Calculated properties

Au2HgScSi2 (P-6m2), ε_biax = +3% in the (0001) plane
functional: HSE06
DOS near EF (about ±0.2 eV): 0.264 states/eV per atom
strain-induced change in total energy: 18.14 meV/atom
average in-plane stress (σxx + σyy)/2 (tensile > 0): 4.718 GPa